Task: estimate the r2SCAN meta-GGA result for the point defect Te_{B} in tetragonal V3B2 (space group P4/mbm) (1 in 12).
Answer: density of states within about 0.4 eV of the Fermi level 0.389 states/eV per atom

Task: estimate the r2SCAN meta-GGA result for trigonal NbTaCN(11-20) (space group P3m1) (7.4 Å film).
Answer: mean distance to the nearest neighbour 2.131 Å, distance between the film's outermost nuclei 5.785 Å and shortest distance between two atoms 2.002 Å